First-principles data

| crystal | symmetry | method | result |
|---|---|---|---|
| Rb2Na2ZnP2 | R-3m | r2SCAN | ΔHf -0.46 eV/atom |
| cubic Sc2PtZn | Fm-3m, #225 | r2SCAN | electrical resistivity due to phonon scattering at room temperature in the direction of highest conductivity, calculated with r²SCAN 29.43 micro-ohm cm; maximum-to-minimum directional resistivity ratio from the r²SCAN functional 1; phonon-limited resistivity at 77 K from the Ziman formula (r2SCAN) 6.07 micro-ohm cm; r2SCAN phonon-limited TCR at room temperature 0.35 % per K; Drude relaxation time at room temperature (r2SCAN) 8.1 fs; intraband plasma energy at the r2SCAN level 4.52 eV |
| tetragonal ordered Cd0.5Zn0.5S | P-4m2, #115 | r2SCAN | ΔHf -0.88 eV/atom |
| orthorhombic K3NbWO7 | Pnnm, #58 | r2SCAN+rVV10 | average volume per atom 14.0 Å^3/atom |